DFT results

## Fr2LiCrF6 (space group #164)
r2SCAN+U shifted to the HSE06 gap results
n(E ⊥ c) at 589 nm: 1.54
index of refraction for c-polarized light (589 nm): 1.56

## AgHg(SO4)2 (space group C2/m)
r2SCAN shifted to the HSE06 gap results
refractive index at 589 nm for light polarized at 35° to b: 1.86
refractive index n at 42° from [100] (λ = 589 nm): 1.72
n at 589 nm along the indicatrix axis 28° from the crystallographic c axis: 2.42

## Rb2CoI4 (space group #11)
r2SCAN+U+rVV10 shifted to the HSE06 gap results
refractive index n at 48° from [100] (λ = 589 nm): 1.89
n at 589 nm along the indicatrix axis 28° from the crystallographic c axis: 1.90
refractive index at 589 nm nearly normal to the ac plane: 1.91

## AgIrBr4 (space group C2/m)
r2SCAN+rVV10 shifted to the HSE06 gap results
n at 589 nm along the indicatrix axis 36° from the crystallographic c axis: 2.44
refractive index for 589 nm light polarised parallel to the b-axis: 2.54
refractive index n at 24° from [100] (λ = 589 nm): 2.56